[rev-vdW-DF2] bare RuO2(110), ordered monolayer of the thiol C4H10S (R-SH → RS* + H*, R = butyl, H* on a surface anion), 3.4 molecules per nm², 2 per cell (remark: this kind of calculation missed its lab check; r2SCAN+rVV10's magnetism here may be an artefact; without spin, though the layer may be magnetic): d_SAM (top uncoated-surface atom to top adsorbate atom, excl. H) = 4.4 Å